P at the Σ3 (112)[1-10] symmetric tilt grain boundary in fcc Ir, substituting for Ir 0.5 Å from the boundary plane, one solute atom per 0.72 nm² | r2SCAN (remark: this method missed its lab check) | segregation energy from a substitutional site in bulk Ir (negative if bound): -1.04 eV